Simulation summary

At the r2SCAN level, Mo2RuSi (Immm) shows a permittivity at 633 nm (ε1) of 11 and a permittivity at 633 nm (ε2) of 31.
At the r²SCAN+rVV10 level, Sr3GaBi (No. 12) shows a field gradient Vzz (Ga) of -2.29 ×10²¹ V/m², a field gradient's asymmetry (Ga) of 0.17, a quadrupole coupling size (Ga) of 9.46 MHz, a highest NQR line (Ga) of 4.76 MHz, a field gradient Vzz (Bi) of 16.4 ×10²¹ V/m² and a field gradient's asymmetry (Bi) of 0.50.